Calculations on Be incorporated on the Ga sublattice in beta-gallium(III) oxide (charge +1, spin 1, on the Ga site with 4 O at a mean 1.84 Å, about C1 symmetry, nucleus: Ga with 4 O at 1.83 to 1.87 Å, 5.13 Å from the atom with the most spin) with PBEsol on HSE06 geometries (remark: a lower, rearranged state exists) yield a C_Q(⁶⁹Ga) of 19.5 MHz and an integrated spin magnetization in the atom's Voronoi volume of -0.002 electrons.
With DD-PBE0 on HSE06 geometries, we obtain for interstitial Au in wurtzite GaN (space group P63mc) (charge +2, spin 1/2, about Cs symmetry, nucleus: Ga with 4 N at 1.89 to 1.93 Å, 1.89 Å from the atom with the most spin, mean of 2 alike) a C_Q(⁶⁹Ga) of 21.3 MHz and an integrated spin magnetization in the atom's Voronoi volume of -0.004 electrons.